Calculated properties

According to r²SCAN+rVV10+SOC, the Ti-Nb-Cu-Al compound TiNbCu3Al3 [P4mm] has a cell volume per atom of 14.4 Å3/atom.
According to HSE06 hybrid DFT, the La-Pt-In-Ga compound LaPtInGa2 [F222] has a cell volume per atom of 20.9 Å3/atom.
According to AM05, the Co-In compound Co2In3 [P-3m1] has a cell volume per atom of 17.1 Å3/atom.
According to DFT (PBEsol), YSnAs2 (yttrium tin arsenide) [P4/mmm] has a cell volume per atom of 24.0 Å3/atom.
According to GFN1-xTB (tight binding), Pb3CaTe4 (lead calcium telluride) [Cmmm] has a cell volume per atom of 28.8 Å3/atom.
According to MS-PBEl, La2YCuO6 [P2/m] has a cell volume per atom of 14.4 Å3/atom.
At the rev-vdW-DF2 level, Cu2TeBr6 [R-3] (+1.2% uniaxial strain along [1-100]) shows a cell volume per atom of 28.7 Å3/atom.
At the PET-MAD-S 1.6 (machine-learned potential) level, the Au-Li compound AuLi4 [I4/mmm] shows a cell volume per atom of 17.4 Å3/atom.
At the r²SCAN+D3(BJ) level, FeB-type TiSi [Pnma] (-0.5% biaxial strain in the (001) plane) shows a cell volume per atom of 14.4 Å3/atom.
At the EAM (force field) level, the Ni-Ag compound Ni7Ag [Fm-3m] shows a cell volume per atom of 11.8 Å3/atom.
At the DFT (PBEsol) level, ordered Hg0.75Zn0.25Te [Pm] (ε_[100] = -3.6%, uniaxial) shows a cell volume per atom of 32.2 Å3/atom.
At the DFT (PBEsol) level, BaAg2VS4 (barium silver vanadium sulfide) [I222] shows a cell volume per atom of 22.4 Å3/atom.
According to HSE06 hybrid DFT, CoAgTe4 (cobalt silver telluride) [P2/m] has a cell volume per atom of 25.8 Å3/atom.
At the DFT (PBEsol) level, W2Nb4C5Si [P3m1] shows a cell volume per atom of 11.7 Å3/atom.
According to rVV10, ZrMoSe2Te2 [P-6m2] has a cell volume per atom of 25.7 Å3/atom.
According to PET-OMAD-S (machine-learned potential), the Sr-Sc-Ga compound SrScGa [P4/nmm] has a cell volume per atom of 27.6 Å3/atom.
At the DFT (PBEsol) level, InGaAl2N4 (indium gallium aluminum nitride) [Amm2] shows a cell volume per atom of 11.9 Å3/atom.
According to optB88-vdW, LiZn2ScO4 (lithium zinc scandium oxide) [I-42m] has a cell volume per atom of 12.3 Å3/atom.
According to BLYP+D3, ordered LiCl0.5Br0.5 [P-4m2] has a cell volume per atom of 21.8 Å3/atom.
According to HSE06 hybrid DFT, Ca6Se3O2 [C2/m] has a cell volume per atom of 22.8 Å3/atom.
At the MS1 level, Ca2PdCuP2 (calcium palladium copper phosphide) [P-6m2] shows a cell volume per atom of 19.5 Å3/atom.
At the Stillinger-Weber (force field) level, Cd3Hg3Se2S4 [Cm] shows a cell volume per atom of 25.9 Å3/atom.
According to r²SCAN+SOC, La3LuS6 (lanthanum lutetium sulfide) [P3m1] has a cell volume per atom of 25.7 Å3/atom.
According to rMS-RPBEl, cubic AlPt3 has a cell volume per atom of 14.5 Å3/atom.